First-principles data

At the r2SCAN+rVV10 level, (SiO2)0.83(Al2O3)0.17 glass (remark: a learned potential made the glass; this method failed its lab check; its conductivities tend to be low) shows a vibrational thermal conductivity at 600 K in the Allen–Feldman model of 1.13 W/(m K).

According to DFT-HSE06, SiO2–Al2O3 glass (90.1 mol% SiO2, 9.9 mol% Al2O3) (remark: a learned potential made the glass) has a calculated bandgap with tail states of 6.315 eV.

At the r2SCAN+rVV10 level, Sb40Te40As20 glass (remark: a learned potential made the glass; this method failed its lab check; its conductivities tend to be low) shows a κ at 300 K in the Allen-Feldman model of 0.162 W/(m K) and a thermal diffusivity κ/(ρc) at 300 K of 0.131 mm²/s.

According to r2SCAN with HSE06's shift, As28Sb27Te45 glass (at.%) (remark: a learned potential made the glass; this method failed a lab check: Tauc gap, between like materials) has a calculated Tauc gap of 0.561 eV.

At the DFT-HSE06 level, Co at an interstitial site (Co(i)) in O60Al40 glass (remark: this method missed its lab check; a learned potential made the glass) shows a site-to-site standard deviation of the vertical transition level (+3 → +2) relative to the valence band maximum of 0.36 eV, a site-to-site standard deviation of the vertical transition level (+2 → +1) relative to the valence band maximum of 0.37 eV, a site-to-site standard deviation of the vertical transition level (+1 → +2) relative to the valence band maximum of 0.23 eV and a site-to-site standard deviation of the vertical transition level (0 → +1) relative to the valence band maximum of 0.48 eV.

According to DFT-r2SCAN, amorphous Sn69Zn16Ga15 oxide (remark: a learned potential made the glass) has a low-frequency dielectric constant of 14.067.

According to r2SCAN+rVV10, Si29As38Se33 glass (at.%) (remark: a learned potential made the glass; this method failed its lab check; its conductivities tend to be low) has a κ at 300 K in the Allen-Feldman model of 0.170 W/(m K) and a thermal diffusivity κ/(ρc) at 300 K of 0.125 mm²/s.

At the r2SCAN+rVV10 level, amorphous Hf72Al28 oxynitride with 50% N (remark: a learned potential made the glass) shows a density of 8.50 g/cm³.

According to r2SCAN+rVV10, Ge29Si13Sb19Se39 glass (at.%) (remark: a learned potential made the glass; its conductivities tend to be high) has a Cahill-Pohl lower limit to the thermal conductivity at 300 K of 0.36 W/(m K), a Cahill–Pohl κ_min in the high-temperature limit of 0.37 W/(m K), a longitudinal wave velocity of 2.86 km s⁻¹ and a S-wave velocity of 1.62 km s⁻¹.

At the r2SCAN+rVV10 level, Ti0.44Sc0.31Ta0.25O1.97 glass (remark: a learned potential made the glass) shows a density of 5.210 g/cm³, a modulus of elasticity of 115.208 GPa, a ⟨CN_cation⟩ of 5.799, a mean bond length of 2.011 angstrom and a formation energy E_f of -3.369 eV atom⁻¹.

At the r2SCAN+rVV10 level, amorphous TiO2 (remark: a learned potential made the glass) shows a density of 3.95 g/cm³.

According to r2SCAN+rVV10, SiO2–Al2O3–B2O3 glass (86.4 mol% SiO2, 10.2 mol% Al2O3, 3.4 mol% B2O3) (remark: a learned potential made the glass) has a density of 2.278 g/cm³, a modulus of elasticity of 70.695 GPa, a ⟨CN_cation⟩ of 3.956, a mean bond length of 1.631 angstrom and a formation energy E_f of -2.947 eV atom⁻¹.